When Pb3S2Te in I4/mmm is calculated with DFT-LDA (remark: doubtful: the gap is so narrow that the bands may be crossed or inverted), the computed band gap is 0.02 eV.

We ran DFT (PBE) on an isolated sheet of HfZrS4 (+0.75% biaxial strain in its plane) and found that its computed band gap is 1.21 eV.